DFT results

BiSb3 (No. 160), (11-20)-oriented surface, 6.6 Å film by PBE -> theoretical VBM–CBM gap 0.24 eV